DFT results

Si: silicon with 2 Si and 1 Sn added, structure d43eb7 | PBEsol | energy from the start: -0.62 eV
HfO2: monoclinic HfO2 with 2 C and 1 N added, and 1 O removed, in charge state +1, structure ffea0c | PBEsol | energy from the start: -1.74 eV